Calculated properties

| Crystal | Symmetry | System | Functional | Remark | Electronic density of states near the Fermi level (within about 0.2 eV) [states/eV per atom] |
|---|---|---|---|---|---|
| Ni4Sc3Y(10-10) surface | R-3m | 6.4 Å thin film | HSE06 | - | 0.607 |
| Al6NiRh3(11-20) surface | P3m1 | 8.2 Å thin film | WC | doubtful | 0.537 |